First-principles data

r2SCAN run on fcc Cu Σ17(410)[001] STGB with a solute Si atom, lowest-energy site, one solute atom per 0.79 nm² finished: shortest Si-Cu distance from the solute = 2.27 Å, Bader charge of the Si solute = 0.18 e, Voronoi volume of the Si solute = 11.5 Å³